{"compound": "AlScN2", "space_group": "P4/mmm, #123", "method": "PET-MAD-S 1.6+D3(BJ) (machine-learned potential)", "enthalpy of formation [eV per atom]": -1.8}
{"compound": "Li8SrCaB4O12", "space_group": "P2/m", "method": "DFT (PBEsol)", "remark": "doubtful: it includes the strain energy of another functional's geometry", "enthalpy of formation [eV per atom]": -2.5}
{"compound": "tungsten diarsenide (WAs2)", "space_group": "I4/mmm, #139", "method": "PBE+D3(BJ)", "enthalpy of formation [eV per atom]": 0.2}
{"compound": "β-GaCo", "method": "DFT (PBEsol)", "enthalpy of formation [eV per atom]": -0.3, "experiment": "formation enthalpy -71 kJ/mol, or -0.37 eV/atom (B2)"}
{"compound": "Ti2CaSrO6", "space_group": "P4/mmm, #123", "method": "DFT (r2SCAN)", "remark": "doubtful: it includes the strain energy of another functional's geometry", "enthalpy of formation [eV per atom]": -3.4}
{"compound": "SnPtAlLi", "space_group": "F-43m, #216", "method": "PET-MAD-S 1.6 (machine-learned potential)", "enthalpy of formation [eV per atom]": -0.6}
{"compound": "BiSnF", "space_group": "P3m1, #156", "method": "PBE+D3(BJ)", "enthalpy of formation [eV per atom]": -0.8}
{"compound": "SnSi4Ge5", "space_group": "I-4m2", "method": "r2SCAN+rVV10", "remark": "doubtful: it includes the strain energy of another functional's geometry", "enthalpy of formation [eV per atom]": 0.0}
{"compound": "gadolinium nitride (GdN)", "space_group": "Fm-3m, #225", "method": "SevenNet-0 (machine-learned potential)", "enthalpy of formation [eV per atom]": -1.6, "experiment": "formation enthalpy -331 kJ/mol (rock salt)"}
{"compound": "Ni2AsSb", "space_group": "P-6m2, #187", "method": "DFT (PBEsol)", "enthalpy of formation [eV per atom]": -0.3}
{"compound": "Ga8N5P3", "space_group": "P3m1, #156", "method": "PET-OMat-S (machine-learned potential)", "enthalpy of formation [eV per atom]": -0.3}
{"compound": "HgMgPBr", "space_group": "R3m, #160", "method": "DFT (PBEsol)", "enthalpy of formation [eV per atom]": -0.4}